## hexagonal BN, oxygen dopant on a nitrogen site adjacent to an oxygen dopant on a nitrogen site, at the measured lattice, charge -1, C1 symmetry, atom: the defect's O with the shorter distance to its nearest B, with 2 B as neighbours
HSE06 results
ωE (stiffest axis, all other atoms clamped): 975 1/cm

## cuprite (Cu2O), chlorine dopant on an oxygen site adjacent to a nitrogen dopant on an oxygen site, charge state 0
r2SCAN results
Bader effective charge of an individual Cu atom at a distance of 1.0 Å from the defect center: 0.45 e
Bader effective charge of an individual O atom at a distance of 2.3 Å from the defect center: -1.09 e
Bader effective charge of an individual Cu atom at a distance of 2.3 Å from the defect center: 0.48 e
Bader effective charge of an individual Cu atom at a distance of 2.4 Å from the defect center: 0.47 e
Bader effective charge of an individual Cu atom at a distance of 2.5 Å from the defect center: 0.52 e
average net Bader charge of 2 copper atoms at a distance of 3.1 Å from the defect centre: 0.53 e

## Ni3Al (Pm-3m), randomly placed Ni atoms on Al sites, 2.9 per 100 lattice sites, or 12% of the Al sites, begun with parallel moments, atoms at rest, averaged over directions
r²SCAN + Kubo-Greenwood on PBEsol geometries results
remark: the extrapolation to zero broadening is over 20% unsure; may be somewhat high, as the method gives the perfect crystal a resistivity too; spin-orbit coupling, which is left out, would probably raise it; functionals differ widely on it; any ferromagnetism of this host is weak, and may not be real; this functional tends to overestimate metals' moments
spin-resolved residual resistivity for spin aligned with the starting magnetization: 22 micro-ohm cm
single-spin-channel residual resistivity ρ0 (spin antiparallel to the initial magnetisation): 94 micro-ohm cm

## gas-phase Si2H6 activation by Cu(acac) leading to the oxidative addition product Cu(SiH3)2(acac), acac: acetylacetonate
ωB97X-D3(BJ) results
remark: the bond is only partly broken in the product
internuclear distance R(Si–Si) of the broken bond in the product structure: 2.61 angstrom
MBO of the cleaved Si–Si bond in the product: 0.47
r(Cu–Si) for the bond formed in the product: 2.28 angstrom
Hirshfeld charge at the Cu center of the product: 0.40 e